DFT results

Task: estimate the r2SCAN result for V_O plus 2 N replacing 2 neighboring O, near the a-Al2O3/a-InGaZnO4 heterointerface (6.4 Å into the amorphous InGaZnO4 from interface 1) (remark: one site in one model; the defect moves or rebonds away from this site; a lower structure may be missing; includes a wider rearrangement of the stack; an unsure charge correction; not checked against measurements).
Answer: ΔE of passivation exchanging atoms with molecular N2 and O2 (negative means exothermic), EF = midgap of amorphous InGaZnO4 7.65 eV

Task: estimate the HISS result for an O vacancy with 2 N in place of 2 O beside it near the interface of amorphous HfO2 on amorphous In2O3 (1.3 Å into the amorphous In2O3 from interface 1) (remark: one site in one model; a nearby site is lower; a lower state of another sort isn't counted; a lower structure may be missing; not checked against measurements).
Answer: ΔE of passivation exchanging atoms with molecular N2 and O2 (negative means exothermic), EF = midgap of amorphous In2O3 8.07 eV

Q: What does r2SCAN give for V_O plus 2 N replacing 2 neighboring O, near the a-Al2O3/a-InGaZn4O7 heterointerface (0.2 Å into the amorphous Al2O3 from interface 1) (remark: one site in one model; a nearby site is lower; a lower state of another sort isn't counted; a lower structure may be missing; includes a wider rearrangement of the stack; not checked against measurements)?
A: The ΔE of passivation exchanging atoms with molecular N2 and O2 (negative means exothermic), EF = midgap of amorphous InGaZn4O7 is 8.55 eV.

Q: What does HSE06 give for V_O plus 2 N replacing 2 neighboring O, near the a-HfO2/a-InGa3Zn2O8 heterointerface (0.2 Å into the amorphous HfO2 from interface 1) (remark: one site in one model; includes a wider rearrangement of the stack; a lower structure may be missing; the defect moves or rebonds away from this site; not checked against measurements)?
A: The ΔE of passivation exchanging atoms with molecular N2 and O2 (negative means exothermic), EF = midgap of amorphous InGa3Zn2O8 is 7.10 eV.

Q: What does HISS give for an O vacancy with 2 N in place of 2 O beside it near the interface of amorphous Al2O3 on amorphous InGa3Zn2O8 (0.3 Å into the amorphous InGa3Zn2O8 from interface 1) (remark: one site in one model; includes a wider rearrangement of the stack; a lower structure may be missing; the defect moves or rebonds away from this site; not checked against measurements)?
A: The ΔE of passivation exchanging atoms with molecular N2 and O2 (negative means exothermic), EF = midgap of amorphous InGa3Zn2O8 is 8.15 eV.

Q: What does HSE06 give for V_O plus 2 N replacing 2 neighboring O, near the a-SiO2/a-InGaZnO4 heterointerface (0.8 Å into the amorphous InGaZnO4 from interface 1) (remark: one site in one model; a lower structure may be missing; includes a wider rearrangement of the stack; an unsure charge correction; not checked against measurements)?
A: The ΔE of passivation exchanging atoms with molecular N2 and O2 (negative means exothermic), EF = midgap of amorphous InGaZnO4 is 7.19 eV.

Q: What does HSE06 give for an O vacancy with 2 N in place of 2 O beside it near the interface of amorphous Al2O3 on bixbyite In2O3(001) (0.1 Å into the amorphous Al2O3 from interface 1) (remark: one site in one model; a nearby site is lower; a lower state of another sort isn't counted; a lower structure may be missing; includes a wider rearrangement of the stack; not checked against measurements)?
A: The passivation reaction energy (negative if exothermic) exchanging atoms with N2 molecules and O2 molecules (Fermi level at mid-gap of bixbyite In2O3) is 8.27 eV.